DFT results

Formula	Symmetry	System	measured	Functional	Remark	Result
Sc3O	P63/mcm	-	-	DFT-PBEsol	-	phonon-limited resistivity at 300 K 41.0 μΩ cm
Pb6CdSe7	I4/mmm	+0.5% biaxial strain in the (110) plane	-	ωB97X	doubtful: the k-mesh, or the interpolation on it, may be too coarse	calculated band gap 7.71 eV
MoSi2-type AlAu2	-	(110) in-plane biaxial strain of +3%, no out-of-plane cell relaxation	-	DFT (r2SCAN)	-	mean distance to the nearest neighbour 2.748 Å; shortest distance from Al to its first shell of neighbours 2.748 Å; longest distance from Al to its first shell of neighbours 3.395 Å
ordered YSc0.5In0.5N2	Cmmm, no. 65	external pressure of 4 GPa	-	hybrid DFT (HSE06)	-	calculated smallest direct gap 1.890 eV
ordered In0.25Al0.75P0.75As0.25	Pmm2, no. 25	external pressure of 3 GPa	-	MN15	-	calculated band gap 3.15 eV
AgCaO2	C2/m, no. 12	-	-	BEEF-vdW	-	calculated band gap 0.00 eV
Zn2BeO3	Imm2, no. 44	-	-	DFT (r2SCAN)	-	lowest optical phonon at the zone centre (negative if imaginary) 119.8 cm⁻¹
YAsO2F2	P-4m2, no. 115	-	-	DFT (LDA)	-	hole mass (harmonic mean over directions) 1.138 m_e
TaZrB4	Immm, no. 71	-	-	PET-MAD-S 1.6 (machine-learned potential)	without LO-TO splitting	top optical phonon 762 cm-1
Pt2RuNb	P4/mmm, no. 123	-	-	DFT (r2SCAN)	-	phonon-limited resistivity at 300 K 18.6 μΩ cm
VZrTiSe6	R3, no. 146	fixed TiZrSnSe6 cell	-	r2SCAN+rVV10	-	net moment 0.13 μB/atom
ZnFe6Ge	P4/mmm, no. 123	(001) in-plane biaxial strain of +1.6%, no out-of-plane cell relaxation	-	DFT-PBEsol	without LO-TO splitting	top optical phonon 288 cm-1
NbZrGe2Sb2	P4mm, no. 99	-	-	PET-OMat-S (machine-learned potential)	-	volume 20.4 Å³/atom
SnBa3O4	I4/mmm, no. 139	-	-	GAM	-	energy of formation -1.71 eV/atom
NiTaGe2	P4/mmm, no. 123	-	-	hybrid DFT (HSE06)	-	lowest optical phonon at the zone centre (negative if imaginary) 82.71 cm⁻¹
Na2TeBr4I2	I4/m, no. 87	-	-	MACE-MPA-0 (machine-learned potential)	without LO-TO splitting	top optical phonon 153 cm-1
Hf3C2N	P-3m1, no. 164	-	-	MACE-MPA-0 (machine-learned potential)	without LO-TO splitting	top optical phonon 576 cm-1
Pd6WTa	Cmmm, no. 65	-	-	hybrid DFT (HSE06)	-	calculated band gap 0.00 eV
Zr3SiC	Pm-3m, no. 221	-	-	DFT (r2SCAN)	-	lowest optical phonon at the zone centre (negative if imaginary) -60.92 cm⁻¹
AgKSbCl6	C2, no. 5	-	-	hybrid DFT (HSE06)	-	energy of formation -1.01 eV/atom
AgBaSi2P3	P21/m, no. 11	-	-	TASK	-	hole mass (harmonic mean over directions) 0.509 m_e
Bi2Ag3K3	R-3m, no. 166	-	-	MACE-MPA-0 (machine-learned potential)	-	energy of formation -0.28 eV/atom
Sr6As3ICl2	C2/m	-	-	r2SCAN+SOC	-	hole mass (harmonic mean over directions) 0.691 m_e; energy of mixing from Sr2AsCl and Sr2AsI in the R-3m structure 15.69 meV/atom
rhombohedral LaFeO3	R-3c	-	LaFeO3 (Pnma): ordered moment = 4.6 μB (for Fe)	DFT (LDA)	-	density of states within about 0.2 eV of the Fermi level 0.475 states/eV per atom; spin polarisation near the Fermi level -50.31 %; largest spin moment on one atom 3.493 μB